crystal & symmetry & case & theory & remark & theoretical widest gap near the Fermi level [eV] \\
\hline
monoclinic TaNbO$_5$ & Pm & substitutional nitrogen on the oxygen site (next to 2 Ta), 1 of 20 replaced & GGA-PBEsol & doubtful & 0.819 \\